First-principles data

With rev-vdW-DF2//r2SCAN+rVV10, we obtain for the reaction O(surface) + F2(g) → 2 F(surface) + 1/2 O2(g) on α-quartz SiO₂(0001) with 9.7 F per nm², after replacing 1.4 O per nm² by 2 F each (1.44 nm² slab cell) (remark: not checked against measurements) a ΔEr averaged over coverage from 0 to this value of -3.68 eV.
Calculations on a surface Ta atom (bonded to 2 H and 10 Ta, and to C of the adsorbate; 0.1 Å above the adsorbate-free surface's top heavy atom) beside reacted GaEt3 (split into C2H5Ga (on Ta), C2H5 (on Ta), C2H4 (on Ta) and H (on Ta)) on bare Ta(110) (coverage 0.81 per nm²) with r2SCAN ΔSCF on r2SCAN+rVV10 geometries (remark: its lab check passed, but had no case like this; other products may be lower) yield a binding energy of the Ta 4f7/2 photoemission line (zero at the Fermi level, calibrated using one measured line) of 22.14 eV, a Ta 4f7/2 binding energy shift relative to the substrate peak of 0.57 eV, a Ta 4f7/2 core-level shift excluding final-state screening, relative to the same line of the substrate of 0.58 eV and a final-state contribution to the Ta 4f7/2 core-level shift relative to the substrate peak of -0.01 eV.
Calculations on iridium cluster (2 atoms) on α-phase Al₂O₃(0001) (fluorinated, 15.3 μ-F per nm²) (most stable cluster geometry obtained, surface reaction not included) with GGA-PBEsol (remark: the same calculation in r2SCAN+rVV10 missed its lab check) yield an energy released per atom when isolated adatoms aggregate into the cluster (positive if exothermic) of 2.74 eV, a reaction energy for cluster(N) → cluster(N−1) + isolated adatom, all adsorbed of 5.48 eV, a ΔE per atom relative to bulk metal of 5.59 eV and an Eb = (E_slab + n E_atom − E_cluster/slab)/n of 2.79 eV.
With rev-vdW-DF2, we obtain for the reaction Cu(hfac)(vtms)(g) + 2 Al(CH3)3(g) → CuAl(s) + Al(hfac)(CH3)2(g) + vtms(g) + 1/2 CH3CCH(g) + 5/2 CH4(g) (hfac: hexafluoroacetylacetonate, vtms: vinyltrimethylsilane, SiC5H12) (remark: this method missed its lab check, putting depositions too far uphill) a ΔE_elec of reaction of -2.66 eV, a ΔG at 200 °C with each gas at 1 bar of -3.57 eV, a ΔG at 300 °C with each gas at 1 bar of -3.75 eV and a ΔG at 400 °C with each gas at 1 bar of -3.93 eV.
With B3LYP-D4/C-PCM with no outer waters, we obtain for [Sn(C₂H₄NO₂)₂] (solvent: water) (distorted pyramidal, with the ion at the apex, singlet, ligand bound by 2 amine N and 2 carboxyl O; ligand, in any protonation state: glycinate) a highest harmonic frequency of 3561 cm⁻¹.
Calculations on CHCHCH adsorbed on Rh(100) with rev-vdW-DF2 yield a nearest surface Rh distance from adsorbate C of 2.02 Å, an intra-adsorbate C–H bond length of 1.10 Å and an internal C-C bond length of the adsorbate of 1.43 Å.
With PBEsol ΔSCF on HSE06 geometries, we obtain for a Si atom (bonded to 3 O at 1.62 to 1.67 Å and 1 Si at 2.48 Å; 1.4 Å from the defect's centre; 4.4 Å into the amorphous SiO2 from the interface) at an O vacancy (charge 0; 5.4 Å into the amorphous SiO2 from the interface) in a stack of SiO₂ on a 4H-SiC(1-100) substrate (remark: atoms' shifts narrowly missed their lab check; one small model of the interface; the frozen core made Si's shifts 12% too large in test molecules) a Si 2p BE shift vs. the same atom without the defect of -0.60 eV, an initial-state Si 2p binding energy shift relative to the same atom in the defect-free structure of -0.07 eV and a screening part of the defect-induced Si 2p core-level shift (same atom, with vs. without the defect) of -0.53 eV.
Calculations on an antiparallel bilayer of GaSe-type AlS on HfS2 in AbC CbbC stacking (atomic planes listed from the bottom, A/B/C for anions, layers strained to share one in-plane unit cell) with HSE06-D3(BJ) on r2SCAN+rVV10 geometries (remark: not checked against measurements) yield a Δφ (electrostatic potential in vacuum, above minus below) of 79.6 mV.
Calculations on an adlayer of atomic Cu on Al/Cu-terminated θ-CuAl2(101) (slab cell with a surface area of 1.41 nm²) with RPBE//rev-vdW-DF2 (remark: not checked against measurements; the surface itself rearranges; may be far too high, as forms that rebuild the surface were set aside) yield a mean formation energy per adsorbate under Cu-rich conditions (μ_Cu of the bulk solid) at 8.5 nm⁻² of -0.10 eV.
With LC-ωPBE-D3(BJ)/SMD//B3LYP-D4, we obtain for oxidation of SiH₃-H at its Si-H bond by H₂O₂ with F⁻ ions in aqueous solution (extra explicit H2O: 3, etchant: 1 M and preassociated, oxidation: multistep) (remark: this method missed its lab check) a complexation free energy at 25 °C (reactant complex minus separated reactants) of 18.0 kJ/mol, a Gibbs free energy of the first transition state (Si-O bond formation and 2 H transfers) relative to the separated reactants at 25 °C of 75.0 kJ/mol, a ΔGIM relative to the sum of the isolated reactants (adduct intermediate, T = 25 °C) of 76.8 kJ/mol, a second transition-state free energy at 25 °C for oxygen–hydrogen bond formation with hydrogen transfer and cleavage of the Si–H and O–O bonds, referenced to infinitely separated reactants of 141.2 kJ/mol and a free energy of the product complex with respect to the isolated reactants at 25 °C of -404.2 kJ/mol.
Calculations on Sb at an Zr site in a-Ni₅₀Zr₅₀ (unweighted average over sites) with RPBE on r2SCAN geometries (remark: not checked against measurements; a learned potential made the glass; only 2 sites gave a value) yield an E_f of the substitutional defect relative to bulk Sb and bulk Zr of -0.51 eV.
With HSE06 on r2SCAN geometries, we obtain for an O atom (of a hydroxyl; neighbours Ga at 1.88 Å (which has 4 O), Zn at 2.07 Å (4 O); H at 0.969 Å; 0.97 Å from the defect) at interstitial H (charge -1; as a hydroxyl; nearest metals Ga at 2.4 Å, Zn at 2.6 Å, In at 3.0 Å, Ga at 3.1 Å and Ga at 3.5 Å) in amorphous In-Ga-Zn oxide (In:Ga:Zn = 1:2:1) (remark: such values missed their lab check; a learned potential made the glass; it may ionize in a larger cell; metals trap two of the electrons, and in HSE06 such forms are almost never as stable as charge +1; the sign means little, as η is near 1) a ¹⁷O quadrupole coupling constant (C_Q) of -6.82 MHz and an asymmetry parameter η of the electric field gradient tensor of 0.91.
With r2SCAN meta-GGA, we obtain for the 4H polytype of SiC (P6₃mc) with vanadium substituted for 2.78% of its silicon atoms (1.3×10²¹ dopants per cm³) (neutral dopant in a periodic supercell, quasi-cubic site with 4 C neighbors, undoped r2SCAN lattice parameters, Cs site symmetry, without SOC) (remark: not checked against measurements; another form is close in energy, and other methods may prefer it) a computed average energy of the lowest majority-spin V d gap state above the VB edge of 1.17 eV, a computed bottom of the lowest majority-spin V d level in the gap (above the valence band edge) of 1.08 eV, a computed top of the lowest majority-spin V d level in the gap above the valence band edge of 1.24 eV, a filling of the lowest majority-spin V d level in the gap of 100 % and a share on V of the lowest majority-spin V d level in the gap of 82 %.
With r2SCAN meta-GGA, we obtain for a Ga atom (neighbours O at 1.85, 1.85, 1.85 and 1.90 Å; nearest metal In at 2.95 Å; 2.27 Å from the defect) at an O vacancy with one H 3.9 Å away (charge 0; as H on metal; the missing O was bonded to 1 In and 2 Ga; the metals nearest to the vacant site are Ga at 1.8 Å, In at 1.8 Å, Ga at 2.3 Å, In at 3.3 Å and Ga at 3.5 Å) in amorphous In-Ga oxide (In:Ga = 1:5) (remark: a learned potential made the glass; this form is never the stable one in HSE06) a l = 0 component of the spin population in the atom's PAW augmentation sphere of -0.001 electrons, a p-orbital spin population in the atom's PAW sphere of -0.001 electrons and a net spin of d character in the atom's projector augmented-wave sphere of 0.003 electrons.
With DD-PBE0 on HSE06 geometries, we obtain for a pair made of a B atom occupying a Ga lattice site and a Mn atom occupying a Ga lattice site (B_Ga–Mn_Ga) in wurtzite GaN (space group P6₃mc) (charge +1, spin 3/2, about C1 symmetry, nucleus: Ga with 4 N at 1.94 to 1.98 Å, 3.12 Å from the atom with the most spin) a CQ(⁶⁹Ga) of 12.1 MHz and a ∫(ρ↑ − ρ↓) dV over the atom's Voronoi cell of 0.011 electrons.
With TASK, we obtain for an extra nitrogen atom in an interstitial position near the (001) Si/SiO₂ boundary (atomistic model 2) (d = 1.3 Å into Si from interface 1, 3-fold Si coordination for q = +1, 3-fold for q = -1) (remark: one site in one model; shallow levels aren't counted; includes a wider rearrangement of the stack; the defect moves or rebonds away from this site) a thermodynamically stable charge state with the Fermi level at the Si valence band maximum of 1 e and an equilibrium defect charge for the Fermi level at EC of Si of -1 e.
With rev-vdW-DF2, we obtain for an ordered monolayer of the silanetriol C18H40O3Si (O-H* + R-Si(OH)3 → O-Si(OH)2R* + H2O, R = octadecyl) on hydroxylated monoclinic HfO2(-111), with 2.3 terminal OH and 2.3 bridging OH per nm² (remark: not checked against measurements; the silanes aren't cross-linked; a small difference, which magnifies errors; at one density or more, protons moved, so the layer isn't quite the equation's product; at one density or more, includes a rearrangement of the surface) a grafting energy per additional molecule between grafting densities of 2.29 and 4.58 nm⁻² (negative = favourable) of -1.8 eV.
Calculations on CoAl (space group Pm-3m) (compressive loading in the [110] direction, uniaxial stress state) with r2SCAN meta-GGA (remark: run without spin, though a magnetic state lies lower at the highest stress) yield a lateral strain ε_lat parallel to [001] at 0.8% axial shortening of 0.3 %, a lateral strain ε_lat parallel to [001] at 2% axial shortening of 0.8 %, a lateral strain ε_lat parallel to [001] at 4% axial shortening of 1.8 %, a lateral strain ε_lat parallel to [001] at 6% axial shortening of 3.3 %, a lateral strain ε_lat parallel to [001] at 8% axial shortening of 5.0 % and a lateral strain ε_lat parallel to [001] at 10% axial shortening of 7.0 %.
With r2SCAN+rVV10, we obtain for the band of the torsion of CH3 bonded to C (mixed with the skeletal bend at Hf bonded to three N and O; skeletal bend at N bonded to two C and Hf; one mode per cell) at the reacting site after the step O-H* + Hf(NEtMe)4 → O-Hf(NEtMe)3* + HNEtMe on dimerized Si(100)-(2×1) slab with one Si–OH and one Si–H bond per dimer (all Si–OH on the same side of the row) (1.2 nm² per periodic cell) (remark: not checked against measurements; the product may have lower forms) an infrared band strength per cell for out-of-plane polarisation of 1.1 km/mol.
With r2SCAN on r2SCAN+rVV10 geometries, we obtain for an Al atom (bonded to 2 C, and to N of the surface) of intact adsorbed AlEt3 on bare AlN(10-10) (coverage 1.08 per nm²) (remark: partly dissociated, with a bond stretched by over 18%; at best metastable, as a reacted form is lower) a net Bader charge of the aluminum atom in the ground state of 2.30 e, a q_Bader(Al) with the core hole (hole charge included) of 2.31 e and an increase in the adsorbate's Bader electron population with the core hole (an overestimate of the charge transfer) of 0.28.
With transition-state theory with Eckart tunneling on PBE0-D3(BJ)//ωB97X-D3(BJ) (ωB97X-V for some structures), we obtain for gas-phase ligand exchange between WF₆ and Ga(CH₃)₃ to form W(CH₃)F₅ and Ga(CH₃)₂F (remark: not checked against measurements) a log10(k∞/cm³ molecule⁻¹ s⁻¹) at 100 °C of -23.1, a log10(k∞/cm³ molecule⁻¹ s⁻¹) at 200 °C of -21.4, a log10(k∞/cm³ molecule⁻¹ s⁻¹) at 300 °C of -20.2 and a log10(k∞/cm³ molecule⁻¹ s⁻¹) at 400 °C of -19.4.
Calculations on a Ga atom (neighbours O at 1.81, 1.86, 1.87 and 1.88 Å; nearest metal Ga at 3.06 Å; 2.45 Å from the defect) at interstitial H (charge +1; as a hydroxyl; nearest metals Ga at 2.5 Å, Zn at 2.6 Å, Ga at 2.7 Å, In at 2.7 Å and In at 2.8 Å) in amorphous indium gallium zinc oxide with an atomic ratio of In:Ga:Zn = 1:1:2 with HSE06 ΔSCF on r2SCAN geometries (remark: not checked against measurements; a learned potential made the glass; includes a lasting rearrangement of the glass; without the cell's charged background, about 0.2 eV higher per unit of positive charge) yield a Ga 2p XPS binding energy shift vs. the mean over Ga atoms in the defect-free film of 0.52 eV.
With TASK on r2SCAN geometries, we obtain for Zr-doped GaAs (F-43m, 6.25% of Ga sites substituted, 1.4×10²¹ cm⁻³) (periodically repeated neutral dopants, lattice constants fixed at the undoped r2SCAN values, no SOC) (remark: not checked against measurements; one dopant per cell can't show mixed charge states) a number of free carriers each dopant contributes to the host bands of 0.00.
With PBEsol (partly with r2SCAN force constants) + T-matrix and Boltzmann transport, we obtain for a Mn atom occupying an Al lattice site (Mn_Al) in cubic AlSb (defect charge -1, spin moment 5 μB, phonon-electron scattering not included) (remark: the same calculation in r2SCAN missed its lab check on dopants that give free carriers; the defect's scattering is probably a little low; leaves out scattering by the defect's spin or reorientation) a lattice contribution to the thermal conductivity at 300 K with 1 × 10¹⁷ defects per cm³ of 40.7 W/(m·K), a lattice thermal conductivity (LTC) with 1 × 10^18 defects/cm^3 at T = 300 K of 40.3 W/(m·K), a κ_lat(300 K) at a defect concentration of 1×10¹⁹ cm⁻³ of 36.8 W/(m·K), a 300 K lattice thermal conductivity at a defect density of 1E20 cm-3 of 24.1 W/(m·K) and a lattice part of the thermal conductivity at 300 K with 1 × 10²¹ defects per cm³ of 10.2 W/(m·K).
With r2SCAN meta-GGA, we obtain for a W atom occupying a Cd lattice site (W_Cd) in zinc-blende CdTe (space group F-43m) (most favourable atomic arrangement for each defect charge) (remark: not checked against measurements) a lowest principal elastic dipole moment at charge +1 and EF = Ev (positive sign: defect expands the lattice) of -1.9 eV, a P2 (principal elastic dipole components ordered P1 ≤ P2 ≤ P3, positive = expansive), q = +1, EF = E_VBM of -1.9 eV and a largest principal value of the elastic dipole tensor in charge state +1 with the Fermi level at the VBM (positive for lattice expansion) of 1.4 eV.
With LAK on r2SCAN geometries, we obtain for an O atom (bonded to 2 Ga and 1 Zn; 2.93 Å from the defect) at an O vacancy (charge 0; the missing O was bonded to 3 Ga; nearest metals Ga at 1.4 Å, Ga at 1.9 Å, Ga at 2.7 Å, Zn at 3.2 Å and Ga at 3.5 Å) in amorphous Ga-Zn oxide (Ga:Zn = 2:1) (remark: such values missed their lab check; a learned potential made the glass) a ¹⁷O quadrupole coupling constant (C_Q) of 4.37 MHz.
With harmonic transition-state theory on RPBE//rev-vdW-DF2, we obtain for the reaction MoCp2Cl2* → MoCp2Cl* + Cl* on Mo(110) precovered with 14.3 Zn per nm² (slab cell with a surface area of 1.75 nm²) (remark: may be too fast, as any rise to the separated fragments isn't counted) a log10 of the forward rate constant in s⁻¹ at 200 °C of 12.8, a log10 of the forward rate constant in s⁻¹ at 300 °C of 12.8, a log10 of the forward rate constant in s⁻¹ at 400 °C of 12.9 and a log10 of the reactive sticking coefficient at 300 °C of -4.5.
Calculations on Ru(hfac)2(CO)2 adsorbed on Ru(0001) precovered with 3.8 NH per nm² (1.59 nm² cell, hfac: hexafluoroacetylacetonate) with rev-vdW-DF2 (remark: this method missed its lab check on clean surfaces) yield a surface binding energy of the adsorbate, Eb (negative if bound) of -2.84 eV and a ΔE_ads relative to the clean surface (positive = weaker adsorption) of 0.51 eV.
Calculations on interstitial O in a non-crystalline In-Ga-Zn mixed oxide (In:Ga:Zn = 2:1:2 by moles of metal) (charge -1, with O bonded to Ga at 1.90 Å, Zn at 1.93 Å, In at 2.14 Å) with r2SCAN meta-GGA (remark: a learned potential made the glass) yield an AIM charge q(O) of that atom of -1.14 e.
With HSE06 ΔSCF on r2SCAN geometries, we obtain for a Zn atom (neighbours O at 2.07, 2.10, 2.10 and 2.27 Å; H at 1.66 Å; nearest metal Ga at 3.04 Å; 1.66 Å from the defect) at interstitial H (charge -1; as H on metal; nearest metals Zn at 1.7 Å, Zn at 1.7 Å, Ga at 3.1 Å, Ga at 3.2 Å and Ga at 3.4 Å) in amorphous Ga-Zn mixed oxide with a molar Ga-to-Zn ratio of 1:1 (remark: not checked against measurements; a learned potential made the glass; usually not the lowest form at this charge; without the cell's charged background, about 0.2 eV higher per unit of positive charge) a Zn 2p XPS binding energy shift vs. the mean over Zn atoms in the defect-free film of -0.46 eV.
Calculations on the prereaction complex for the ligand exchange Mo(CH₃)₃Cl₂(g) + Al(CH₃)₃(g) → Mo(CH₃)₄Cl(g) + Al(CH₃)₂Cl(g) (2S+1 = 2) with ωB97M-V//ωB97X-D3(BJ) (remark: not checked against measurements) yield a relative enthalpy at 298 K (vs. separated reactants) of -43.4 kJ/mol.
Calculations on adsorbed CH₃ on tetragonal MoSi₂(112) (Si termination, 16.9 F/nm² preadsorbed) (slab cell with a surface area of 1.24 nm²) with rev-vdW-DF2 (remark: this method missed its lab check on clean surfaces; the surface itself rearranges; the layer rearranges into a higher form than its reference, and a lower one may exist; the layer has a lower arrangement that the search missed; may include a further rebuilding of the surface) yield a surface binding energy of the adsorbate, Eb (negative if bound) of -1.78 eV and a ΔE_ads relative to the clean surface (positive = weaker adsorption) of 1.06 eV.